Computed values

GGA-PBE predicts that TiSiC2 (P3m1, No. 156) has a lowest zone-center optical phonon frequency (negative if imaginary) of 89.76 cm^-1.
GGA-PBEsol predicts that TaRu2Al (P4/mmm, No. 123) has a lowest zone-center optical phonon frequency (negative if imaginary) of 138.7 cm^-1.